MnO (manganese(II) oxide) [F-43m, cubic] (substrate: TiO2(001)) was studied in r2SCAN+U, where its strain at the best simple match to rutile TiO2(001) equals 2.8 %, its strain at the best match to rutile TiO2(001) that keeps its symmetry equals 2.8 %, its strain at the best simple match to rutile TiO2(001) that keeps its symmetry equals 2.8 % and its smallest cell that fits rutile TiO2(001) within 2% equals 190 Å².

ScMgGe [P-62m] was studied in r2SCAN, where its formation energy equals -0.6 eV/atom.